DFT (r2SCAN) gives ZrMnSi₂ (zirconium manganese silicide) (space group Pbam, no. 55) a bulk modulus K of 137 GPa.

DFT (r2SCAN) gives the Mg-Rh-Ga compound Mg₃Rh₄Ga (space group R-3m, no. 166) a bulk modulus K of 148 GPa.

DFT (r2SCAN) predicts that the Y-Sc-Cu compound YSc₂Cu (space group Cmcm, no. 63) has a bulk modulus K of 62 GPa.

DFT (r2SCAN) gives Ca6MgAl2 (space group Immm) a bulk modulus K of 26 GPa.